DFT results

crystal & space group & case & theory & result \\
\hline
V2MoCr(110) & Fm-3m & t_film = 8.4 Å & r2SCAN meta-GGA & calculated energy gap 0.00 eV \\
Mg3Zn3S5Se & P1 & - & MACE-MPA-0 (machine-learned potential) & B_0 60 GPa \\
MgCdSe2 & P-4m2 & antimony incorporated on the selenium sublattice (Sb_Se), substituted fraction x = 1/16 & HSE06 hybrid DFT & calculated largest energy gap near the Fermi level 0.820 eV; calculated HOMO-LUMO gap 0.776 eV; total magnetic moment per cell 1 μ_B; largest local magnetic moment (spin contribution) 0.357 μ_B \\
HP2-SiS2 & - & bismuth incorporated on the silicon sublattice (Bi_Si) (site 1 of 3), substituted fraction x = 1/12 & r2SCAN meta-GGA & unit-cell edge length a 7.513 Å; lattice parameter b 7.545 Å; unit cell dimension c 15.30 Å; average distance from the impurity site to the 4 nearest atoms 2.613 Å; per-atom volume change ΔV/V_0 3.896 % \\